First-principles data

Crystal  Symmetry  System  Method  Result
PtNbS4  P2/m, no. 10  -  PBE+D3(BJ)  volume per atom 18.8 Å^3/atom
BiSbTe3  -  sheet  DFT (LDA)  formation energy per atom -0.10 eV/atom